{"compound": "Fe2Ni8Ge", "space_group": "C2/m", "method": "r²SCAN", "volume per atom [Å3/atom]": 11.0}
{"compound": "tetragonal MgPd5Se (magnesium palladium selenide)", "space_group": "P4/mmm", "method": "r²SCAN", "mass per unit volume [g/cm3]": 9.44, "E_hull (compound itself excluded from the hull) [meV per atom]": -14, "cohesive energy [eV/atom]": 3.97, "total density of states (TDOS) at E_F [per eV per atom]": 0.35}